r2SCAN run on Ti₂CN [I4₁/amd, #141], interstitial Cd diffusion, ordered alloy finished: Bader charge of Cd (at the transition state) = 0.55 e, magnetic moment of Cd (at the transition state) = 0 μB, relaxation volume (at the transition state) = 28.5 Å³, shortest Cd-N distance (at the transition state) = 1.96 Å, shortest Cd-C distance (at the transition state) = 1.99 Å, shortest Cd-Ti distance (at the transition state) = 2.22 Å
r2SCAN run on AlRh [Pm3̄m, #221], Cd diffusing by the vacancy mechanism, substituting for Al, as a complex with a vacant Al site finished: Bader charge of Cd (at the transition state) = 0.46 e, magnetic moment of Cd (at the transition state) = 0 μB, relaxation volume (at the transition state) = 7.5 Å³, shortest Cd-Rh distance (at the transition state) = 2.44 Å
r2SCAN run on MoC [P6̄m2, #187], Cd incorporated on the C sublattice (Cd_C) finished: Bader charge of Cd = -0.12 e, magnetic moment of Cd = 0.09 μB, relaxation volume = 17.0 Å³, shortest Cd-Mo distance = 2.41 Å, shortest Cd-C distance = 2.80 Å